First-principles data

According to r2SCAN+rVV10 with independent particles and G0W0's gap, at long wavelengths, Re3Se4Cl in P-1 (gap: G0W0, wavelength: 589, thickness: 500) has a long-wave refractive index by independent particles of 3.26 and a long-wave birefringence by independent particles of 0.221.